Calculated properties

Crystal  Space group  System  Functional  Remark  Result
TaI$_{5}$ + TiCl$_{4}$ → TaClI$_{4}$ + TiCl$_{3}$I (gas-phase ligand exchange)  -  -  ωB97M-V//ωB97X-D3(BJ)  not checked against measurements  reaction enthalpy at 298 K -6.3 kJ/mol; Gibbs energy of reaction at 100 °C and 1 bar -13.7 kJ/mol; Gibbs energy of reaction at 200 °C and 1 bar -15.9 kJ/mol; Gibbs energy of reaction at 300 °C and 1 bar -18.0 kJ/mol; Gibbs energy of reaction at 400 °C and 1 bar -20.2 kJ/mol
single Al adatom at an A step (with a square microfacet) of Ti(0001)  -  -  RPBE  -  energy at the step's foot relative to the terrace -0.573 eV
gaseous NbCl5(PMe3)  -  name: pentachloro(trimethylphosphine)niobium  binary-encounter-Bethe (BEB) theory on Hartree-Fock orbitals with an ωB97M-V threshold  not checked against measurements  electron-impact ionization rate coefficient (Maxwellian electrons, kT = 2 eV) 4.9e-16 m³/s; electron-impact ionization rate coefficient (Maxwellian electrons, kT = 3 eV) 4.7e-15 m³/s; electron-impact ionization rate coefficient (Maxwellian electrons, kT = 5 eV) 3.5e-14 m³/s; electron-impact ionization rate coefficient (Maxwellian electrons, kT = 10 eV) 2e-13 m³/s
galena (PbS)  Fm$\bar{3}$m, no. 225  interstitial P, with the pure elements as reservoirs  rev-vdW-DF2 with HSE06 band edges  a lower state may be missing; not checked against measurements  formation energy with Fermi level in mid gap 2.45 eV; most stable charge with Fermi level in mid gap -1 e
amorphous indium gallium oxide with an atomic In:Ga ratio of 1:1  -  O atom (bonded to 1 In and 2 Ga; 3.36 Å from the defect) at interstitial H (charge +1; as a hydroxyl; nearest metals Ga at 2.5 Å, In at 2.7 Å, In at 2.7 Å, Ga at 2.8 Å and In at 3.1 Å)  HSE06 on r²SCAN geometries  such values missed their lab check; a learned potential made the glass  quadrupole coupling C_Q of ¹⁷O 4.97 MHz
Ta-substituted rutile GeO$_{2}$ (P42/mnm) ([Ta] = 7.5×10²⁰ cm⁻³, 2.08% of Ge sites)  -  periodic array of neutral dopants, at the undoped r2SCAN lattice, no spin-orbit coupling  r²SCAN  not checked against measurements; dopant states pin the Fermi level, so the carrier count is an estimate  mean energy of the lowest majority-spin Ta d level in the conduction band (above the valence band edge) 2.96 eV; bottom of the lowest majority-spin Ta d level in the conduction band (above the valence band edge) 2.95 eV; top of the lowest majority-spin Ta d level in the conduction band (above the valence band edge) 2.98 eV; filling of the lowest majority-spin Ta d level in the conduction band 85 %; share on Ta of the lowest majority-spin Ta d level in the conduction band 74 %
Ge(111), with one H on each top Ge atom  -  etch step (*Ge)GeF3 + HF(g) → *GeH + GeF4(g) (HF breaking the last Ge-Ge back bond), 1.25 nm² cell  transition-state theory on rev-vdW-DF2//r²SCAN+rVV10  r2SCAN+rVV10 missed its lab check on barriers  log10 of the rate of crossing the barrier in s⁻¹ (from the gas at 1 Torr, per free site, 25 °C) -23.7; log10 of the rate of crossing the barrier in s⁻¹ (from the gas at 1 Torr, per free site, 250 °C) -12.5; log10 of the rate of crossing the barrier in s⁻¹ (from the gas at 1 Torr, per free site, 600 °C) -6.4; log10 of the rate constant of crossing the barrier in s⁻¹ (from the adsorbed state, 25 °C) -19.3; log10 of the rate constant of crossing the barrier in s⁻¹ (from the adsorbed state, 250 °C) -5.9; log10 of the rate constant of crossing the barrier in s⁻¹ (from the adsorbed state, 600 °C) 1.2
a-InGaZnO (In:Ga:Zn = 1:1:2)  -  O atom (bonded to 1 In, 1 Ga and 2 Zn; 3.28 Å from the defect) at an O vacancy with one H 2.1 Å away (charge -1; as H on metal; the missing O was bonded to 1 Ga and 3 Zn; the metals nearest to the vacant site are Ga at 1.5 Å, Zn at 1.7 Å, Zn at 1.8 Å, Zn at 2.0 Å and Zn at 3.3 Å)  r²SCAN  not checked against measurements; a learned potential made the glass; it may ionize in a larger cell; metals trap two of the electrons, and in HSE06 such forms are almost never as stable as charge +1; without the cell's charged background, about 0.2 eV higher per unit of positive charge; with the core hole its sign may differ  initial-state O 1s binding-energy shift (relative to its element's mean in the defect-free film) 0.24 eV; initial-state O 1s binding-energy shift (relative to the same atom without the defect) -0.24 eV
Sn on Ga's site near the interface of amorphous Al2O3 on amorphous InGaZnO4  -  0.4 Å into the amorphous InGaZnO4 from interface 2, at a site bonded to 5 O  HSE  one site in one model  net spin moment (charge state +1) 0.00 μB; length of the Sn atom's shortest bond, to O (charge state +1) 1.974 Å; intrinsic atomic orbital (IAO) charge of the Sn atom (charge state +1) 1.76 e
C  Fd-3m  interstitial C, net spin 0 μB at charge 0 and 1 μB at charge -1  r²SCAN  the spin is unsure; may be a broken-symmetry spin state; such barriers missed their lab check, and real ones can be far lower  classical capture barrier from the configuration-coordinate curves (electron capture at charge 0) 2.16 eV; Marcus capture barrier (electron capture at charge 0) 1.60 eV
2H-AlN  -  Co substituting for Al, charge +1, 5 unpaired electrons, no free-carrier scattering, 1e20 defects/cm³, averaged over directions  r²SCAN + T-matrix and Boltzmann transport  this method missed its lab check on dopants that give free carriers; the defect's scattering is probably a little low; leaves out scattering by the defect's spin or reorientation  lattice thermal conductivity at 300 K (with only the defect's force-constant change) 282 W/(m K)
inward diffusion of O at the TiN(100) surface  -  the most weakly bound atom of an adsorbed layer of 5.6 O atoms/nm² (4 per cell), with the others left on the surface, from its most stable site on the surface to that up to 2.15 Å deep  rev-vdW-DF2  not checked against measurements; metastable, as a structure with a displaced host atom lies lower; a lower route may have been missed  overall barrier (without zero-point energy) 2.70 eV; zero-point correction to the barrier 0 eV; rate prefactor (300 °C) 1.8e+12 s⁻¹
surface reaction ZnI$_{2}$_ads → ZnI_ads + I_ads on single-crystal Mo(110)  -  -  harmonic transition-state theory on optB88-vdW//rev-vdW-DF2  the same calculation in rev-vdW-DF2 missed its lab check on barriers; a bond is so stretched that an adsorbate may be little more than its pieces  log10 of the forward rate constant in s⁻¹ (200 °C) 11.9; log10 of the forward rate constant in s⁻¹ (300 °C) 11.9; log10 of the forward rate constant in s⁻¹ (400 °C) 12.0; log10 of the backward rate constant in s⁻¹ (300 °C, per site at unit coverages) 8.4
amorphous In-Zn oxide (In:Zn = 2:1)  -  O atom (neighbours Zn at 1.98 Å (which has 4 O), In at 2.16 Å (6 O), In at 2.19 Å (6 O), In at 2.30 Å (6 O)), defect-free, quenched sample 6, 1 eV broadening, energy scale calibrated to ZnO's measured peak  r²SCAN with half a core hole  such values missed their lab check; a learned potential made the glass  onset of the O K-edge absorption (where the cross-section reaches 0.25 Mb) 531.56 eV; centroid of the O K-edge absorption (over 528 to 548 eV) 538.34 eV; peak energy of the O K-edge absorption (1st of 3 peaks) 533.7 eV; peak energy of the O K-edge absorption (2nd of 3 peaks) 536.8 eV; peak energy of the O K-edge absorption (3rd of 3 peaks) 539.4 eV
amorphous In-Zn oxide (In:Zn = 1:1)  -  Zn atom (bonded to 4 O; 3.87 Å from the defect) at an O vacancy (charge 0; the missing O was bonded to 4 In; nearest metals In at 1.4 Å, In at 2.0 Å, In at 2.4 Å, In at 2.5 Å and Zn at 3.3 Å)  HSE06 on r²SCAN geometries  such values missed their lab check; a learned potential made the glass  quadrupole coupling C_Q of ⁶⁷Zn 20.7 MHz
complexation of aqueous Zr(OH)$_{4}$(H$_{2}$O)$_{2}$ by C$_{6}$H$_{5}$NO$_{2}$ to form Zr(C$_{6}$H$_{4}$NO$_{2}$)(OH)$_{3}$(H$_{2}$O) plus 2 H$_{2}$O  -  ligand, in any protonation state: picolinate  ωB97M-V/SMD//B3LYP-D4 with no outer waters  not checked against measurements, and ωB97M-V/SMD's mean absolute error on binding constants is 9.3 log units  log10 of the equilibrium constant at 25 °C 9.5; standard Gibbs energy of reaction at 25 °C -54.1 kJ/mol
fluorinated w-ZnO(10$\bar{1}$0), 11.9 F nm⁻²  -  O atom (bonded to Ru; one of 3 alike) of intact adsorbed RuO4, coverage 0.75 per nm²  HSE06 ΔSCF on r²SCAN+rVV10 geometries  its lab check passed, but had no case like this; the surface is metastable, as it has a lower form; less sure, as electrons probably drifted into a level that the hole pulls down  core-level O 1s binding energy (from the vacuum level of the adsorbate-free surface, calibrated to one measured line) 538.58 eV; core-level O 1s binding-energy shift (relative to the substrate's own line) 1.33 eV
thermal ALD of Ru on Ru(0001) from RuH2(PF3)4, then CH3CH2I, then H2  -  doses: 10 Pa for 2 s then 100 Pa for 10 s then 100 Pa for 10 s, with 5 s purges  a mean-field microkinetic model on r²SCAN+rVV10//rev-vdW-DF2 (worse than guessing on published processes)  this model missed its lab check; unlimited, CVD-like growth from an endless supply of gas, with solid C favoured  net Ru growth per cycle (100 °C) 0.34 atoms/nm²
a-InGaZnO (In:Ga:Zn = 2:1:3)  -  Zn atom (bonded to 4 O; 3.62 Å from the defect) at an O vacancy holding one H (charge -1; as H on metal; the missing O was bonded to 2 In and 2 Zn; nearest metals Zn at 1.8 Å, Zn at 1.9 Å, In at 2.4 Å, In at 3.1 Å and Zn at 3.5 Å)  LAK on r²SCAN geometries  such values missed their lab check; a learned potential made the glass; the structure isn't a minimum in HSE06; it may ionize in a larger cell; metals trap two of the electrons, and in HSE06 such forms are almost never as stable as charge +1  quadrupole coupling C_Q of ⁶⁷Zn 20.3 MHz
a-InGaZnO (In:Ga:Zn = 5:1:3)  -  O atom (bonded to 3 In; 3.91 Å from the defect) at interstitial H (charge +1; as a hydroxyl; nearest metals Ga at 2.3 Å, In at 2.5 Å, Ga at 2.8 Å, In at 2.9 Å and Zn at 3.0 Å)  r²SCAN  not checked against measurements; a learned potential made the glass; includes a lasting rearrangement of the glass; without the cell's charged background, about 0.2 eV higher per unit of positive charge; with the core hole its sign may differ  initial-state O 1s binding-energy shift (relative to its element's mean in the defect-free film) -0.23 eV; initial-state O 1s binding-energy shift (relative to the same atom without the defect) 0.10 eV
product complex of the gas-phase protolysis Mo((CH3)3CN)2(N(CH3)2)2 + N2H4 → Mo((CH3)3CN)2(N(CH3)2)(NH2NH) + HN(CH3)2  -  singlet  ωB97X-D3(BJ)  -  H-N distance (bond that the reaction forms) 1.02 Å; H-N Mayer bond order (bond that the reaction forms) 0.92
amorphous gallium zinc oxide with an atomic Ga:Zn ratio of 1:5  -  Zn atom (bonded to 4 O; 3.03 Å from the defect) at an O vacancy holding one H (charge +1; as H on metal; the missing O was bonded to 4 Zn; nearest metals Zn at 1.8 Å, Zn at 1.9 Å, Zn at 2.6 Å, Zn at 2.7 Å and Zn at 3.1 Å)  LAK on r²SCAN geometries  such values missed their lab check; a learned potential made the glass  quadrupole coupling C_Q of ⁶⁷Zn 22.9 MHz
gas-phase protolysis WHCp2F + HF → WCp2F2 + H2  -  -  ωB97M-V//ωB97X-D3(BJ)  this method missed its lab check on activation energies; DFT didn't confirm the whole path; part of the path wasn't followed, so the barrier may be higher  transition-state enthalpy at 298 K (relative to the separated reactants, singlet path) 141.5 kJ/mol
Al3Ir  P63/mmc  interstitial O next to a vacancy of Al, vacancy on the 4f Al site  r²SCAN + defect scattering theory  not checked against measurements; the lattice has imaginary phonons in one or more functionals; may not be converged with the cell's size; a host atom left its site as it relaxed  residual resistivity in the dilute limit (averaged over directions) 66.6 μΩ cm per at.%; residual resistivity in the dilute limit (along a) 61.5 μΩ cm per at.%; residual resistivity in the dilute limit (along c) 76.7 μΩ cm per at.%
wurtzite GaN  P6$_{3}$mc, no. 186  complex of Fe substituting for Ga and In substituting for Ga, charge 0, spin 5/2, about Cs symmetry, nucleus: Fe with 4 N at 1.95 to 1.98 Å, part of the defect and with the most spin  HSE  -  net spin on the atom (in its Voronoi cell) 4.128 electrons; net s spin on the atom (in its PAW sphere) 0.017 electrons; net p spin on the atom (in its PAW sphere) 0.091 electrons; net d spin on the atom (in its PAW sphere) 3.929 electrons
ZB InP  -  complex of O substituting for P and Si substituting for In, charge +1, spin 1/2, about Cs symmetry, nucleus: O with 1 Si at 1.62 Å and 1 In at 2.27 Å, part of the defect, 3.2 Å from the atom with the most spin  HSE  this charge is never the stable one  net p spin on the atom (in its PAW sphere) 0.019 electrons
single Sb adatom at a close-packed step of fcc Co(100)  -  -  transition-state theory on RPBE  the same calculation in r2SCAN+rVV10 missed its lab check on barriers; the prefactor is assumed, and may be tenfold off  rate per path of descending the step by exchange (25 °C) 0.00072 s⁻¹; rate per path of descending the step by exchange (100 °C) 0.93 s⁻¹; rate per path of descending the step by exchange (250 °C) 3300 s⁻¹; rate per path of descending the step by exchange (400 °C) 300000 s⁻¹
layered hexagonal (held flat) Al0.67Sc0.33N with Zn on 4.17% of the cation sites and Si on 4.17% of the cation sites  -  stress-free, one quasi-random Al28Sc16Si2Zn2N48 cell  r²SCAN  not checked against measurements  lattice constant a 3.435 Å; lattice constant c 4.290 Å
the reaction CH3CH2I* → C2H5* + I* on Rh(111) precovered with 1.3 hfac per nm²  -  1.57 nm² cell, hfac: hexafluoroacetylacetonate  harmonic transition-state theory on RPBE//rev-vdW-DF2  any barrier to entering the layer is left out; further bonds break past the saddle  log10 of the reaction probability per collision from the gas (300 °C, if the layer doesn't block it) -2.2
single Ag adatom on monolayer h-BN under 3% of biaxial tension  -  -  rev-vdW-DF2  the same calculation in r2SCAN+rVV10 missed its lab check on barriers  hopping diffusion barrier in the easiest direction 0.006 eV
activated complex through which AlF$_{3}$ and BBr$_{3}$ exchange ligands in the gas phase to form AlBrF$_{2}$ and BBr$_{2}$F  -  singlet path, step 2 of 2  ωB97X-D3(BJ)  -  magnitude of the imaginary frequency 179 cm-1; total Hirshfeld charge on the first reactant's atoms -0.05 e
monoclinic Ga$_{2}$O$_{3}$  -  complex of Hf substituting for Ga and a Ga monovacancy, on the Ga site with 4 O neighbours at a mean 1.84 Å and the Ga site with 4 O neighbours at a mean 1.84 Å, net spin 1 μB at charge -1 and 0 μB at charge -2, in a metastable form at charge -2  r²SCAN  it has rearranged away from the named sites; one charge is never the lowest (negative U); the host also self-traps holes; such values missed their lab check  emission width at 0 K (hole capture at charge -2) 0.40 eV